Simulation summary

- AuCuSnSb in No. 156: DFT (PBE) computed band gap 0.00 eV